DFT results

r²SCAN predicts that ZrCu₄Al(110) surface (F4̄3m) has an electron work function of 4.46 eV.
the study of adsorption in HSE06+D4 (starting from r2SCAN's structures) predicts that stannite Cu₂ZnGeSe₄(001) surface (I4̄2m) has a S* adsorption energy ΔE_ads (hybrid DFT, HSE06+D4) of 1.04 eV.
r²SCAN predicts that TaPt9Ga2 (P-3m1) has a net spin moment of 0.00 μ_B/atom.
r²SCAN gives LiTaNb2 (Cmme) a calculated band gap Eg of 0.00 eV.
r²SCAN gives HfZr2C2Te (P63/mmc) a modulus of rigidity (G) of 114 GPa and a modulus of elasticity in tension of 279 GPa.
band alignment in G0W0 (on r2SCAN's bands) gives KMgAs(100) surface (P4/nmm) (atoms: as cut) a G0W0 ionization potential of 4.96 eV and an electron affinity χ at the G_0W_0 level of 2.51 eV.
HSE gives K₃C₆O₂N₈H (C2/c) a calculated Eg (direct) of 4.15 eV.
band alignment (HSE06, as a correction to r2SCAN+rVV10) predicts that the (131) surface of Li3YIn2S6 (C2/m) (atoms: as cut, against: water) has a HER driving force of conduction-band electrons at pH 7 from HSE06 of 1.42 eV, a HSE06 driving force for water oxidation at pH 7 of 0.22 eV and a limiting margin by which the HSE06 band edges straddle the water redox potentials at pH 7 of 0.22 eV.
r²SCAN predicts that Al20AsN19 (Pm) has an E_f of -1.49 eV per atom.
r2SCANh predicts that PtMoO₄ (I4̄) has a calculated band gap Eg of 2.52 eV.
r2SCAN+rVV10 predicts that Cs₂AgScF₆ (Fm3̄m) has a mass per unit volume of 5.01 g/cm³, an energy above the lowest-energy combination of other phases of -19 meV/atom and a cohesion energy of 4.66 eV per atom.
r2SCAN+rVV10 gives Sr₃CuP₂ (P3m1) a bulk modulus B of 28 GPa.